Calculated properties

Task: estimate the r2SCAN+rVV10//rev-vdW-DF2 result for NH3* dissociation to NH2* + H* on O/Ir(111) with 9.7 O atoms/nm² (periodic surface cell of 1.03 square nanometres) (remark: the same calculation in rev-vdW-DF2 missed its lab check on clean surfaces' barriers; the barrier may be too high, as the path starts above the reactants' lowest state; the layer rearranges into a higher form than its reference, and a lower one may exist; the search may have missed a lower arrangement of the layer).
Answer: energy of the transition state relative to the gas-phase reactant 0.54 eV and energy of the transition state less that on the clean surface, both relative to the gas 0.61 eV

Q: What does RPBE//rev-vdW-DF2 give for the reaction Mo(CH2CHCH2)Cp(CO)2* → Mo(cyclo[CCHCHCHCH])(CH2CHCH2)(CO)2* + H* on Mo(110) precovered with 4.6 O per nm² (periodic surface cell of 1.75 square nanometres) (remark: the barrier may be too high, as the path starts above the reactants' lowest state; any barrier to entering the layer is left out)?
A: The energy of the transition state relative to the gas-phase reactant is 0.22 eV.

Q: What does RPBE//rev-vdW-DF2 give for the reaction Rh(CH2CHCHCH2)(Cp)* → Rh(cyclo[CCHCHCHCH])(CH2CHCHCH2)* + H* on Rh(100) (remark: it probably has a faster way to split)?
A: The energy of the transition state relative to the gas-phase reactant is -0.73 eV.

Q: What does r2SCAN+rVV10//rev-vdW-DF2 give for (CH3)2NNH2(ads) → CH3N(CH2)NH2(ads) + H(ads) on chd-precovered (1.9 nm⁻²) Ru(0001) (1.59 nm² cell, chd: 1,3-cyclohexadiene) (remark: the same calculation in rev-vdW-DF2 missed its lab check on clean surfaces' barriers; any barrier to entering the layer is left out)?
A: The energy of the transition state relative to the gas-phase reactant is -0.81 eV.

Task: estimate the r2SCAN+rVV10//rev-vdW-DF2 result for the reaction Ni(CH2CHCH2)(Cp)* → Ni(CH2CHCH)(Cp)* + H* on Si-terminated NiSi2(111) precovered with 5.2 I per nm² (1.15 nm² cell) (remark: the same calculation in rev-vdW-DF2 missed its lab check on clean surfaces' barriers; the barrier may be too high, as the path starts above the reactants' lowest state; the barrier may be too low, as DFT didn't follow the whole path; any barrier to entering the layer is left out).
Answer: energy of the transition state relative to the gas-phase reactant -0.36 eV